Simulation summary

* monoclinic Ni3SiO5 (space group #11): r2SCAN+U D_calc 5.54 g/cc, energy relative to competing phases 2 meV per atom
* BaNiC (space group P21/m): r2SCAN meta-GGA D_calc 4.77 g/cc, energy relative to competing phases 106 meV per atom, atomization energy per atom 4.78 eV/atom, density of states at the Fermi level 0.47 per eV per atom